Simulation summary

Calculations on a neutral magnesium self-interstitial (Mgᵢ) in BaMgAg (space group #139) (30 atoms per supercell, pure elements as reference) with DFT-HSE06 (remark: doubtful: it includes the strain energy of another functional's geometry) yield a defect formation energy of 1.30 eV.

Calculations on a neutral vacant zinc site (VZn) (site 5 of 7) in MgZn₇S₅Se₃ (space group #8) (32-atom supercell) with DFT (LDA) yield a calculated largest energy gap near the Fermi level of 1.674 eV and a calculated occupied-unoccupied gap of 0.000 eV.

Calculations on Zr substituting for Hf in CaHfS3 (space group Pnma) (1 in 8) with BEEF-vdW yield a calculated largest energy gap near the Fermi level of 1.561 eV and a calculated occupied-unoccupied gap of 1.561 eV.

Calculations on a neutral vacant manganese site (VMn) (site 1 of 3) in Nb₆Mn₅Ru (space group #71) (24-atom supercell) with HSEsol yield a DOS within ~0.4 eV of EF of 0.340 states/eV per atom.